Within transition-state theory on r²SCAN+rVV10, the reaction O-H* + Hf(NMe2)4 → O-Hf(NMe2)3* + HNMe2 (Hf(NMe2)4 = tetrakis(dimethylamido)hafnium) on hydroxylated hexagonal La2O3(0001), with 10.0 OH per nm² (1.20 nm² cell, gas at 10 Pa) (remark: this method missed its lab check on sticking probabilities; a lower path may exist; includes a rearrangement of the surface; other bonds change too; the slab has a lower form; the surface has many forms, and lower ones may exist) is found to have an Arrhenius activation energy at 250 °C, relative to the adsorbed state of 0.20 eV, a log10 of the pre-exponential factor for the reaction from the adsorbed state in s⁻¹ at 250 °C of 12.9 and a log10(k/s⁻¹) from the adsorbed state at 250 °C of 11.0.

The reaction SiH3Cl → SiH3* + Cl* on a-HfO2 (6.7 OH/nm²) (A = 1.19 nm², P = 10 Pa) was studied in transition-state theory on rev-vdW-DF2//r²SCAN+rVV10 (remark: this method missed its lab check on sticking probabilities; a lower path may exist; an adduct forms first, over the path's highest saddle; one patch of a glass that a learned potential made; other bonds change too), where its lg(k_rev/s⁻¹), T = 250 °C equals 5.4.

Within transition-state theory on rev-vdW-DF2//r²SCAN+rVV10, MoCl5 adsorbed on a full inhibitor layer of (dimethylamino)trimethylsilane (bound by SiMe3(NMe2) → SiC5H14N* + ½ H2; 1.9 per nm²) on bare Cu(110) (1.08 nm² cell) (remark: not checked against measurements; the inhibitors move aside, over an unknown barrier; with estimated vibrations) is found to have an Arrhenius activation energy for molecular desorption (400 °C) of 2.60 eV, a common logarithm of k_des in s⁻¹ for the molecularly adsorbed species leaving intact at 250 °C of -6.7, a common logarithm of k_des in s⁻¹ for the molecularly adsorbed species leaving intact at 400 °C of -1.1 and a common logarithm of k_des in s⁻¹ for the molecularly adsorbed species leaving intact at 550 °C of 2.4.

Within transition-state theory on rev-vdW-DF2//r²SCAN+rVV10, H2 adsorbed on hydroxylated monoclinic ZrO2(-111), with 4.5 bridging OH per nm², carrying the product of O-H* + Ru(dmpd)2 → O-Ru(dmpd)* + Hdmpd (A = 1.33 nm², P = 10 Pa) (remark: not checked against measurements; includes a rearrangement of the surface; the precursor's own reaction is doubtful) is found to have a log10 θ_mol,eq (fractional, non-reactive) at 250 °C of -8.3.

Within transition-state theory on r²SCAN+rVV10, the reaction N-H* + Hf(NMe2)4 → N-Hf(NMe2)3* + HNMe2 (Hf(NMe2)4 = tetrakis(dimethylamido)hafnium) at a full inhibitor layer of 1,2-ethanedithiol (bound by ethanedithiol + NH2* → C2H5S2* + NH3; 3.4 per nm²), less one molecule per cell, on amorphous Si3N4 with 4.3 NH2 and 4.3 NH per nm² (1.16 nm² cell, gas at 10 Pa) (remark: not checked against measurements; its edge-sharing tetrahedra may be unusually reactive; one patch of a glass that a learned potential made; the reference layer relaxed to a lower form; the slab has a lower form; with estimated vibrations) is found to have a lg(r_net / s⁻¹) per site, competing pathways excluded, T = 150 °C of -19.7, a lg(r_net / s⁻¹) per site, competing pathways excluded, T = 250 °C of -17.2 and a lg(r_net / s⁻¹) per site, competing pathways excluded, T = 350 °C of -15.5.

Tris(methylcyclopentadienyl)yttrium adsorbed on a full inhibitor layer of (dimethylamino)trimethylsilane (bound by SiMe3(NMe2) + H* → SiC3H9* + C2H7N; 2.8 per nm²), less one molecule per cell, on a-SiO2 (4.1 OH/nm²) (A = 1.45 nm², P = 10 Pa) was studied in transition-state theory on optB88-vdW//r²SCAN+rVV10 (remark: not checked against measurements; one patch of a glass that a learned potential made; the slab has a lower form; with estimated vibrations), where its log10 θ_mol,eq (fractional, non-reactive) at 250 °C equals -3.0.

Within rev-vdW-DF2//r²SCAN+rVV10, Mo(CO)6 adsorbed on a full inhibitor layer of (dimethylamino)dimethyl(octyl)silane (bound by SiMe2(nOct)(NMe2) → SiC11H26N* + CH3*; 1.3 per nm²) on W(110) (clean surface) (cell footprint 1.48 nm²) (remark: not checked against measurements; it binds more strongly between the inhibitors) is found to have a non-dissociative adsorption energy (negative if bound) of -0.56 eV.

Within optB88-vdW//r²SCAN+rVV10, the reaction O-H* + ZnEt2 → O-ZnEt* + C2H6 (ZnEt2 = diethylzinc) at a full inhibitor layer of aniline (bound by aniline + OH* → C6H6N* + H2O; 4.5 per nm²), less one molecule per cell, on a-Al2O3 (7.2 OH/nm²) (cell footprint 1.11 nm²) (remark: not checked against measurements; crowded by its periodic images; one patch of a glass that a learned potential made; the slab has a lower form) is found to have an activation energy from the adsorbed state of 0.98 eV.

Within transition-state theory on r²SCAN+rVV10, the reaction O-H* + Ru(EtCp)2 → O-Ru(EtCp)* + EtCpH (Ru(EtCp)2 = bis(ethylcyclopentadienyl)ruthenium) at a full inhibitor layer of butylphosphonic acid (bound by BuPO3H2 + OH* → PC4H10O3* + H2O; 3.8 per nm²), less one molecule per cell, on disordered RuO2 layer on Ru(0001), with 3.8 OH per nm² (a model of ruthenium's native oxide) (A = 1.57 nm², P = 10 Pa) (remark: not checked against measurements; from a constrained structure, not a true saddle; one patch of a glass that a learned potential made; the reference layer relaxed to a lower form; with estimated vibrations) is found to have a log10 of the pre-exponential factor for the reaction from the adsorbed state in s⁻¹ at 250 °C of 12.6 and a log10(k/s⁻¹) from the adsorbed state at 250 °C of -39.8.

Tetrakis(dimethylamido)hafnium adsorbed on a full inhibitor layer of phenol (bound by phenol → C6H5O* + ½ H2; 2.5 per nm²), less one molecule per cell, on bare Ru(0001) (1.57 nm² cell) was studied in transition-state theory on r²SCAN+rVV10 (remark: not checked against measurements; with estimated vibrations), where its Arrhenius activation energy for molecular desorption (250 °C) equals 1.03 eV, its log10 of the attempt frequency for molecular desorption in s⁻¹ at 250 °C equals 19.1, its common logarithm of k_des in s⁻¹ for the molecularly adsorbed species leaving intact at 150 °C equals 6.9, its common logarithm of k_des in s⁻¹ for the molecularly adsorbed species leaving intact at 250 °C equals 9.2 and its common logarithm of k_des in s⁻¹ for the molecularly adsorbed species leaving intact at 350 °C equals 10.8.

The reaction [C4H9S]* + Si2Cl6 → Cl* + [C4H9S]Si(SiCl3)Cl2 at a full inhibitor layer of butanethiol (bound by BuSH → C4H9S* + ½ H2; 5.6 per nm²), less one molecule per cell, on bare TiN(100) (1.78 nm² cell) was studied in r²SCAN+rVV10 (remark: the reference layer relaxed to a lower form), where its TS bond length of the reacting Si–S pair equals 3.48 angstrom, its TS bond length of the reacting Cl–Ti pair equals 2.81 angstrom and its TS bond length of the reacting Si–Cl pair equals 2.15 angstrom.

The reaction Mo(NMe2)3* + H2 → MoH(NMe2)2* + HNMe2 on Si(100)-(2×1), with one H on each dimer atom, carrying the product of Si-H* + Mo(NMe2)4 → Si-Mo(NMe2)3* + HNMe2 (cell footprint 1.18 nm²) was studied in optB88-vdW//r²SCAN+rVV10 (remark: not checked against measurements; the precursor's own reaction is doubtful), where its final-state energy with products adsorbed, relative to reactants at infinite separation equals 0.29 eV, its reaction energy from the separated reactants to the separated products equals 1.06 eV and its desorption energy E_des of the gas-phase product equals 0.78 eV.

Within transition-state theory on rev-vdW-DF2//r²SCAN+rVV10, the reaction MoO2Cl2 → MoO2Cl2* (between the inhibitors) at a full inhibitor layer of butanethiol (bound by BuSH → C4H9S* + H*; 4.4 per nm²), less one molecule per cell, on adsorbate-free (010) face of NiSi (Miller indices referred to the Pnma cell with b shortest) (A = 1.13 nm², P = 10 Pa) (remark: not checked against measurements; from a constrained structure, not a true saddle; other bonds change too; the reference layer relaxed to a lower form; the slab has a lower form; the top may be a constrained point on the way into the layer; with estimated vibrations) is found to have a lg(r_net / s⁻¹) per site, competing pathways excluded, T = 250 °C of -0.3, a lg(r_net / s⁻¹) per site, competing pathways excluded, T = 400 °C of -0.9 and a lg(r_net / s⁻¹) per site, competing pathways excluded, T = 550 °C of -3.2.

Within transition-state theory on r²SCAN+rVV10, the reaction HfCp(NMe2)3 → Hf(NMe2)3* + C5H5* (HfCp(NMe2)3 = (cyclopentadienyl)tris(dimethylamido)hafnium) on TiC (100), bare (A = 1.21 nm², P = 10 Pa) (remark: this method missed its lab check on sticking probabilities; a higher saddle may lie on the way; a structure isn't fully relaxed; the product can fall back, so it assumes a further step that takes 1 s; the saddle covers only part of the step; with estimated vibrations) is found to have a lg(r_net / s⁻¹) per site, competing pathways excluded, T = 150 °C of -9.4, a lg(r_net / s⁻¹) per site, competing pathways excluded, T = 250 °C of -11.4, a lg(r_net / s⁻¹) per site, competing pathways excluded, T = 350 °C of -12.8 and a lg(r_net / s⁻¹) per site, competing pathways excluded, T = 450 °C of -13.7.

Within r²SCAN+rVV10, the reaction Ge-H* + MoOCl4 → Ge-(MoOCl4·H)* on Ge(100)-(2×1) with two H per dimer, one on each dimer atom (cell footprint 1.28 nm²) (remark: not checked against measurements) is found to have a final-state energy with products adsorbed, relative to reactants at infinite separation of -0.16 eV.

Within transition-state theory on r²SCAN+rVV10, the reaction O-[C3H9Si]* + Ru(EtCp)2 → O-Ru(EtCp)* + [C3H9Si]EtCp (Ru(EtCp)2 = bis(ethylcyclopentadienyl)ruthenium) at a full inhibitor layer of (dimethylamino)trimethylsilane (bound by SiMe3(NMe2) + H* → SiC3H9* + C2H7N; 2.7 per nm²), less one molecule per cell, on amorphous MoO3 surface bearing 4.1 OH groups per square nanometer, a model of the native oxide on Mo metal (A = 1.46 nm², P = 10 Pa) (remark: not checked against measurements; a lower path may exist; a structure isn't fully relaxed; from a constrained structure, not a true saddle; its electronic state is in doubt; one patch of a glass that a learned potential made; the final products' energy is unknown; with estimated vibrations) is found to have a lg(r_net / s⁻¹) per site, competing pathways excluded, T = 150 °C of -56.6, a lg(r_net / s⁻¹) per site, competing pathways excluded, T = 250 °C of -46.0 and a lg(r_net / s⁻¹) per site, competing pathways excluded, T = 350 °C of -38.8.

Within r²SCAN+rVV10, bis(ethylcyclopentadienyl)ruthenium adsorbed on bare W2N(001) with the tetragonal β-Mo2N structure (cell footprint 1.46 nm²) (remark: crowded by its periodic images; the adsorbed molecule has a nearly broken bond; the slab has a lower form) is found to have a shortest distance from the molecule's Ru to the surface's W of 2.40 angstrom, a shortest distance from the molecule's C to the surface's W of 2.23 angstrom, a shortest distance from the molecule's Ru to the surface's N of 2.14 angstrom, a maximum Ru-C bond elongation upon adsorption of 90 % and a q_Bader of the adsorbed molecule of -1.88 e.

Within transition-state theory on HSE06-D3(BJ)//r²SCAN+rVV10 (no better than guessing on published processes), the initial uptake of Si3H8 with no inhibitor on clean Ge(100)-p(2×2) with buckled dimers vs. amorphous SiO2 with 4.1 OH/nm² (precursor gas at 10 Pa) (remark: r2SCAN+rVV10 missed its lab check on sticking probabilities; first steps on ideal surfaces, not a film's selectivity; one patch of a glass that a learned potential made; the slab has a lower form; this approach missed its lab check on selectivity) is found to have a log10[r_uptake(bare Ge)/r_uptake(SiO2)] at 400 °C of 9.7 and a log10[r_uptake(bare Ge)/r_uptake(SiO2)] at 500 °C of 8.0.

MoF6 adsorbed on a full inhibitor layer of (dimethylamino)trimethylsilane (bound by SiMe3(NMe2) → SiC5H14N* + ½ H2; 2.0 per nm²) on Mo(110) (clean surface) (A = 1.54 nm², P = 10 Pa) was studied in transition-state theory on optB88-vdW//r²SCAN+rVV10 (remark: not checked against measurements; with estimated vibrations), where its log10 θ_mol,eq (fractional, non-reactive) at 400 °C equals 0.0.

The initial uptake of bis(N,N'-diisopropylacetamidinato)cobalt with no inhibitor on bare Ru(0001) as against amorphous SiO2 with 4.1 × 10¹⁴ OH/cm² (precursor gas at 10 Pa) was studied in transition-state theory on r²SCAN+rVV10 (no better than guessing on published processes) (remark: this method missed its lab check on sticking probabilities; first steps on ideal surfaces, not a film's selectivity; one patch of a glass that a learned potential made; the slab has a lower form; this approach missed its lab check on selectivity; uptake on Ru(0001) may be too high; uptake on SiO2 is rough), where its base-10 logarithm of the uptake rate on Ru(0001) relative to SiO2 at 150 °C equals 2.3, its base-10 logarithm of the uptake rate on Ru(0001) relative to SiO2 at 250 °C equals 3.1 and its base-10 logarithm of the uptake rate on Ru(0001) relative to SiO2 at 350 °C equals 4.4.

Within RPBE//r²SCAN+rVV10, the reaction HfCp(NMe2)3 → C11H22HfN3* + H* (by C-H scission; HfCp(NMe2)3 = (cyclopentadienyl)tris(dimethylamido)hafnium) on Pt(111) (clean surface) (cell footprint 1.07 nm²) (remark: not checked against measurements; its electronic state is in doubt) is found to have an energy of the adsorbed products relative to the separated reactants, with surface annealing of 0.86 eV.